Calculated properties

compound  system  functional  remark  thermochemical reaction threshold ΔE(0 K) [eV]
InClI⁻ + I dissociation channel of electron attachment to an isolated InClI2 molecule  -  B2GP-PLYP-D3(BJ)//ωB97X-D3(BJ)  not checked against measurements  -0.70
process RuH2(PF3)4(g) + e⁻ → RuH(PF3)4(g) + H⁺(g) + 2e⁻  -  PBE0-D3(BJ)//ωB97X-D3(BJ)  not checked against measurements  16.70
gas-phase ion-pair formation e⁻ + GaMeBr2 → GaBr2⁻ + CH3⁺ + e⁻  -  PBE0-D3(BJ)//ωB97X-D3(BJ)  not checked against measurements  9.97
process SiClBr3(g) + e⁻ → SiBr3(g) + Cl⁺(g) + 2e⁻  -  ωB97M-V//ωB97X-D3(BJ)  not checked against measurements  17.55
the gas-phase dissociative ionization e⁻ + GaCl(OiPr) → Ga(OiPr)⁺ + Cl + 2 e⁻  -  ωB97M-V//ωB97X-D3(BJ)  not checked against measurements  10.95
gas-phase dissociative ionization e⁻ + HfF(NMe2) → Hf(NMe2)⁺ + F + 2 e⁻  -  CCSD(T)//ωB97X-D3(BJ)  not checked against measurements; spin-contaminated  12.84
Br-atom loss on electron ionization of gaseous RhClBr2 (products: RhClBr⁺ + Br + 2 e⁻)  -  r2SCAN-D4//ωB97X-D3(BJ)  not checked against measurements; a ground state's spin is unsure  11.57
the gas-phase dissociative electron attachment e⁻ + Hf(SiH3)(OMe)3 → Hf(SiH3)(OMe)2⁻ + OCH3  -  ωB97M-V//ωB97X-D3(BJ)  not checked against measurements  4.86
dissociative electron attachment to gas-phase CO producing C⁻ and O  -  ωB97M-V//ωB97X-D3(BJ)  not checked against measurements  9.80
gas-phase DEA channel Sb(SiH3)2 + e⁻ → Sb(SiH3)⁻ + SiH3  -  r2SCAN-D4//ωB97X-D3(BJ)  not checked against measurements  0.60
the gas-phase dissociative electron attachment e⁻ + Al(OH)2 → Al(OH) + OH⁻  -  r2SCAN-D4//ωB97X-D3(BJ)  not checked against measurements  1.96
gas-phase dissociative ionization e⁻ + HfCl4(SMe2) → HfCl3(SMe2)⁺ + Cl + 2 e⁻  -  ωB97M-V//ωB97X-D3(BJ)  not checked against measurements  10.90
the gas-phase dissociative ionization e⁻ + ZnHPh → ZnPh + H⁺ + 2 e⁻  -  B2GP-PLYP-D3(BJ)//ωB97X-D3(BJ)  not checked against measurements  16.85
process BHI2(g) + e⁻ → BHI(g) + I⁺(g) + 2e⁻  -  B2GP-PLYP-D3(BJ)//ωB97X-D3(BJ)  not checked against measurements  13.77
gas-phase ion-pair formation e⁻ + SnMe2(tBu) → SnMe(tBu)⁺ + CH3⁻ + e⁻  -  PBE0-D3(BJ)//ωB97X-D3(BJ)  not checked against measurements  8.82
gas-phase dissociative electron attachment e⁻ + InF3(OMe2) → InF3⁻ + Me2O  -  r2SCAN-D4//ωB97X-D3(BJ)  not checked against measurements  -1.37
the gas-phase dissociative electron attachment e⁻ + AlH2(hmds) → AlH(hmds)⁻ + H  hmds: bis(trimethylsilyl)amido  B2GP-PLYP-D3(BJ)//ωB97X-D3(BJ)  not checked against measurements  2.31
the gas-phase dissociative ionization e⁻ + SiH3(OAc) → SiH3 + OAc⁺ (rearranged) + 2 e⁻  -  PBE0-D3(BJ)//ωB97X-D3(BJ)  not checked against measurements  12.44
gas-phase ion-pair formation e⁻ + Ga(CH2SiMe3)Cl2 → GaCl2⁻ + CH2SiMe3⁺ (rearranged) + e⁻  -  PBE0-D3(BJ)//ωB97X-D3(BJ)  not checked against measurements  6.61
gas-phase ion-pair formation e⁻ + ZrCp2Me2 → ZrCp2Me⁺ + CH3⁻ + e⁻  -  B2GP-PLYP-D3(BJ)//ωB97X-D3(BJ)  not checked against measurements  8.34
gas-phase ion-pair formation e⁻ + AlBr3(NHMe2) → AlBr2(NHMe2)⁺ + Br⁻ + e⁻  -  ωB97M-V//ωB97X-D3(BJ)  not checked against measurements  7.13
process WF4(g) + e⁻ → WF3(g) + F⁺(g) + 2e⁻  -  ωB97M-V//ωB97X-D3(BJ)  not checked against measurements; a ground state's spin is unsure  22.94
gas-phase dissociative ionization e⁻ + ZrCl(NMe2) → Zr(NMe2)⁺ (rearranged) + Cl + 2 e⁻  -  r2SCAN-D4//ωB97X-D3(BJ)  not checked against measurements; a ground state's spin is unsure  10.99
gas-phase dissociative electron attachment e⁻ + Si(iPr)F2 → Si(iPr)F⁻ + F  -  PBE0-D3(BJ)//ωB97X-D3(BJ)  not checked against measurements  4.59